Calculated properties

Task: estimate the r2SCAN meta-GGA result for TlMnZrS₃ in Cmcm.
Answer: states at Fermi level with spin-orbit coupling 0.26 per eV per atom

Q: What does r2SCAN meta-GGA give for Zn₂GaSbO₆ in R3?
A: The elastic constant (C15) is 10.5 GPa.

Task: estimate the r2SCAN+rVV10 result for IrOCl₃ in P4₂/mnm.
Answer: largest spin moment within a sphere 0.13 μB

Q: What does r2SCAN meta-GGA give for Y₃CS₂ in Immm?
A: The elastic constant (C11) is 208 GPa, the elastic constant (C12) is 35.3 GPa, the elastic constant (C13) is 75.1 GPa, the elastic constant (C22) is 246 GPa, the elastic constant (C23) is 39.0 GPa and the elastic constant (C33) is 183 GPa.

Task: estimate the r2SCAN meta-GGA result for Y3Rh2Ge4 in C2/m.
Answer: permittivity at 633 nm (ε1) 4.5 and permittivity at 633 nm (ε2) 18

Task: estimate the r2SCAN meta-GGA result for CaPd₂F₆ in C2/c.
Answer: electron effective mass 3.80 m_e

Task: estimate the r2SCAN meta-GGA result for ScBC in P6₃/mmc.
Answer: bulk modulus 231 GPa

Task: estimate the r2SCAN+rVV10 shifted to the HSE06 gap result for Ba₂BiAlTe₅ in Cmc2₁.
Answer: refractive index at 589 nm (along a) 3.74, refractive index at 589 nm (along b) 3.52 and refractive index at 589 nm (along c) 3.50